Simulation summary

C (space group Fd-3m), Ir on C's site, charge +1, no free-carrier scattering, 1e20 defects/cm³; HSE06 (partly with r2SCAN force constants) + T-matrix and Boltzmann transport (remark: the same calculation in r2SCAN missed its lab check on dopants that give free carriers; from a small supercell, whose images affect the defect strongly); average defect scattering rate of 4 THz phonons from the force-constant difference alone 0.12 ns⁻¹; average defect scattering rate of 6 THz phonons from the force-constant difference alone 0.64 ns⁻¹; average defect scattering rate of 8 THz phonons from the force-constant difference alone 2.2 ns⁻¹; average defect scattering rate of 12 THz phonons from the force-constant difference alone 21 ns⁻¹; average defect scattering rate of 16 THz phonons from the force-constant difference alone 170 ns⁻¹; average defect scattering rate of 24 THz phonons from the force-constant difference alone 98 ns⁻¹
Si2H6* dissociation to SiH3SiH2* + H* on Cl/Rh(111) with 6.0 Cl atoms/nm², lateral cell area: 1.01 nm²; harmonic transition-state theory on r2SCAN+rVV10//rev-vdW-DF2 (remark: the same calculation in rev-vdW-DF2 missed its lab check on clean surfaces' barriers; the saddle has no imaginary mode on a rigid slab; the saddle is mainly another motion than the bond's breaking; the slab's lower magnetic state isn't used); log10 of the unblocked reaction probability per gas-surface encounter at 300 °C (no blocking by the layer) -0.6
three-reactant thermal ALD of molybdenum on the Mo(110) facet, with a Mo(C6H6)(CO)3 dose, then an O2 dose, then a CH3OH dose, doses: 10 Pa for 2 s then 100 Pa for 10 s then 100 Pa for 10 s, with 5 s purges; a mean-field microkinetic model on rev-vdW-DF2 (worse than guessing on published processes) (remark: this model missed its lab check; the model has no sink for the precursor's carbon, so any that stays limits growth; saturation is unsure, as dense layers rebuild the surface; rests on which adsorbates are assumed to crowd each other; the precursor may go on decomposing, so the real window may end far lower; the film may be impure; near this end, may be a numerical spike; near this end, the lack of growth may be false, as a ligand can't leave in the model); ALD window start temperature (temperature scan 50 to 400 °C) 200 °C
adsorbed BBB on Si-terminated C54-TiSi2(111); rev-vdW-DF2 (remark: this method missed its lab check; the surface itself rearranges); formation energy w.r.t. BH3(g) + H2(g) -2.23 eV
rutile tin dioxide (space group P4_2/mnm), Zn_{Sn}–N_{O}, charge +3, atom: Zn with 4 O at 1.85 to 2.13 Å, part of the defect; PBEsol ΔSCF on r2SCAN geometries (remark: such values missed their lab check, which had only other elements); Zn 2p XPS chemical shift vs. Zn on the Sn site (q = -2) 2.47 eV
GaN(10-10) with adsorbed NH2 (one per top Ga) and H (one per top N), reaction N-H* + SiMe3(NMe2) → N-SiMe3* + HNMe2 (first ligand exchange), lateral cell area of 0.99 nm²; r2SCAN+rVV10 (remark: not checked against measurements); adsorption energy before reaction, E(adsorbed) − E(separated) -0.62 eV; reaction energy from separated reactants to separated products -0.26 eV; pre-desorption reaction energy, from separated reactants to adsorbed products -0.68 eV; desorption energy of the gas-phase product 0.42 eV
diamond cubic silicon, Ni_{Si} defect, total magnetic moment 1 μB for q = -1 and 2 μB for q = -2; HSE06 (remark: the spin is unsure; such energies were too low in their lab check); vertical optical transition energy for electron ionization at q = -2 0.26 eV; E_em for hole capture at q = -2 (vertical, if radiative) 0.88 eV
interstitial O in amorphous In-Ga-Zn-O with an In:Ga:Zn atomic ratio of 5:1:6, site forming a peroxide in charge state 0, one O bonded to Ga (1.88 Å) and Zn (1.98 Å), the other to two Zn (1.98 and 2.01 Å), Fermi level at the CBM, relative to ½O2; HISS (remark: a learned potential made the glass; not checked against measurements, and a related check on crystals missed; one site in one model; includes a lasting rearrangement of the glass); formation energy of the defect in the -2 charge state -1.63 eV
CH2CHCHCH2 adsorbed on Ru(10-15); r2SCAN+rVV10//rev-vdW-DF2 (remark: the same calculation in rev-vdW-DF2 missed its lab check); surface binding energy of the adsorbate, E_b (negative if bound) -3.57 eV; formation energy w.r.t. CH4(g) + H2(g) 1.77 eV
wurtzite GaN with Gd on 33.3% of the cation sites, (0001) film at 0% biaxial strain, one quasi-random Ga32Gd16N48 cell; r²SCAN (remark: not checked against measurements); unit-cell edge length a 3.413 Å; c-axis lattice constant 5.370 Å
Hf_W–V_S complex in free-standing monolayer 2H-WS2; r2SCAN+rVV10; equilibrium charge state at midgap -1 e
aqueous cleavage of the Si-Si bond of SiH(OSiH3)2-SiH3 (a cluster model of silicon's native oxide) by F⁻, associative pathway, 3 additional explicit waters, etchant concentration 1 mol/L; ωB97M-V/SMD//B3LYP-D4 (remark: this method missed its lab check); E_elec(RC) rel. to isolated reactants -45.7 kJ mol⁻¹; electronic energy of the Si–F bond-forming first transition state with respect to the separated reactants -36.0 kJ mol⁻¹; ΔE_elec of the first intermediate (adduct) vs. separated reactants -56.2 kJ mol⁻¹; ΔE_el(separated reactants → IM2, bond broken and new group on the central atom) -29.3 kJ mol⁻¹; electronic energy at the third saddle point (forming Si···O bond) with the separated reactants taken as zero -26.6 kJ mol⁻¹; electronic energy of the third intermediate relative to the separated reactants (with the bond broken and a new group on the center) -27.0 kJ/mol